| compound | space group | system | method | remark | result |
|---|---|---|---|---|---|
| CuLaS2 | P21/c | As_S defect (3-fold site), 1 out of 16 | DFT-LDA | doubtful: it includes the strain energy of another functional's geometry | substitution energy 2.22 eV |
| Pt2Hf2S3Se5 | - | ultrathin sheet | TASK | doubtful | electron affinity 4.74 eV |
| CuCaF6 | R-3 | V_Ca^{0} defect, supercell size: 32 atoms | r2SCAN meta-GGA | - | density of states within about 0.4 eV of the Fermi level 0.309 states/eV per atom; spin polarisation near the Fermi level 68.24 %; net spin moment of the cell 2 μB; largest spin moment on one atom 0.726 μB |
| Mo2WZrS8 | P-6m2 | As_S defect (site 1 of 4), 1 out of 24 | GFN1-xTB (tight binding) | doubtful: the cells may differ in a second way, such as a distortion that only some of them made, so their differences needn't come from the stated change | density of states within about 0.4 eV of the Fermi level 0.269 states/eV per atom |
| Ta3Mo3C4 | P4mm | (110) surface, 6.6 Å film | r2SCAN+SOC | doubtful: it includes the strain energy of another functional's geometry | surface energy 1.84 J/m2 |
| Sn2FeNb6 | P31m | As_Sn defect, 1 out of 6 | DFT (PBEsol) | - | substitution energy -1.38 eV |
| AlInCd3O6 | R3m | - | HSE06 hybrid DFT | - | calculated widest gap near the Fermi level 1.472 eV; calculated gap between filled and empty levels 1.472 eV |
| Pt2La2Ge3 | P21/m | Ga_Ge defect (3-fold site), 1 out of 12 | r2SCAN meta-GGA | - | lattice constant a 4.410 Å; lattice constant b 7.152 Å; lattice constant c 9.621 Å; mean distance from the doped site to its 3 nearest neighbours 2.535 Å; change in volume per atom 0.103 % |
| MgPd3Cu2 | P-3m1 | (10-10) surface, 11.1 Å film | DFT-LDA | doubtful: it includes the strain energy of another functional's geometry | surface energy 2.19 J/m2 |
| monoclinic magnesium tungstate | - | Sb_W defect, 1 out of 4 | r2SCAN meta-GGA | - | lattice constant a 4.671 Å; lattice constant b 5.687 Å; lattice constant c 4.991 Å; mean distance from the doped site to its 6 nearest neighbours 1.988 Å; change in volume per atom 0.996 % |
| Mo6Ta5Zr(001) slab | Immm | t_film = 6.8 Å | r2SCAN+D3(BJ)+SOC | - | work function 4.80 eV |
| macedonite (PTO) | - | Ga_Pb defect, 25% Ga substitution | r2SCAN meta-GGA | - | net spin moment of the cell 1 μB |